Calculated properties

| Formula | Symmetry | Method | ΔHf [eV/atom] |
|---|---|---|---|
| Mg7NiTa16O48 | Fmmm | DFT-HSE06 | -2.9 |